[SevenNet-0 (machine-learned potential)] CaPdZnGa (space group R3m): volume = 20.9 Å³ per atom